{"compound": "YNaP2S6", "space_group": "C2", "method": "DD-r2SCANH with spin-orbit coupling", "computed band gap [eV]": 4.20}
{"compound": "V3BaNaO9", "space_group": "P-6c2", "method": "HSE06 hybrid DFT", "computed least direct gap [eV]": 4.62, "computed band gap with spin-orbit coupling [eV]": 4.59}
{"compound": "Os2FeMn", "space_group": "Cmcm", "system": "(001) face, slab: large", "method": "r2SCAN meta-GGA", "adsorption energy of N by r2SCAN [eV]": -1.34, "adsorption energy of O by r2SCAN [eV]": -0.89, "adsorption energy of N less that of O by r2SCAN [eV]": -0.45}
{"compound": "PdNi2Ta", "space_group": "P2_1/m", "method": "r2SCAN meta-GGA", "density [g/cm³]": 12.76, "energy above competing phases [meV/atom]": 55, "cohesive energy [eV/atom]": 5.67, "states at Fermi level [per eV per atom]": 0.33}